Ag8Te3Se in #1 by DFT-PBEsol → bulk modulus 63 GPa
Ba3MgCd2O6 in C2 by DFT-r2SCAN → mean electron effective mass 0.45 electron masses
VRu2Zn in #123, -1.5% axial strain in the [110] direction by DFT-HSE06 → volume 13.2 Å³ per atom
SrO2 in #63 by DFT (LDA) → formation energy -2.26 eV per atom [experiment: SrO2 (I4/mmm): formation enthalpy = -151.71 kcal/mol]
Ag2Al2Se2TeS in P1 by mBEEF → energy of mixing from AgAlSeTe and AgAlSeS in the Cc structure 9.304 meV/atom
CdHg2Zn2Se5 in I-4m2 by DFT (LDA) → bulk modulus 62 GPa
KNaLi2Be4Sb4 in #12 by DFT-PBEsol → density 4.052 g/cm³, mean distance to the nearest neighbour 2.651 Å, lattice constant a 17.98 Å, lattice constant b 4.144 Å, lattice constant c 7.176 Å, β of the conventional cell 113.3 °
MgSiPAs in #24 by DFT-HSE06 → theoretical smallest direct gap 1.884 eV
KGeO6I in #149, +2.4% axial strain in the [1-100] direction by PBEsol0 → volume 14.5 Å³ per atom
CsI2 in C2/m by DFT-PBEsol → density 4.118 g/cm³, mean distance to the nearest neighbour 3.296 Å, lattice constant a 7.206 Å, lattice constant b 7.204 Å, lattice constant c 12.54 Å, β of the conventional cell 106.7 °
Hf2Zr2VMoNi2 in #107 by PBEsol+DMFT → largest lasting moment of a d shell in the paramagnet 1.923 μB, largest instantaneous moment of a d shell 2.527 μB
In2GeTe in #122, +0.8% biaxial strain parallel to (001) by DFT-r2SCAN → volume 33.0 Å³ per atom